[PET-OMAD-S (machine-learned potential)] tetragonal ScRhPtSn (space group I-4m2): elastic modulus C44 = 76.42 GPa, Poisson's ratio (Voigt–Reuss–Hill average) = 0.329, vL (polycrystal) = 4.565 km s⁻¹, speed of sound (shear waves, polycrystal) = 2.307 km s⁻¹, Debye temperature from elastic constants = 302.1 K